Calculated properties

Within vdW-DF-cx, a (11-20)-oriented surface of hexagonal MoN in No. 194 (7.1 Å slab) is found to have a WF of 4.1 eV. In the lab, MoN (phase not stated) shows a work function of 5.33 eV (capacitor top electrode material).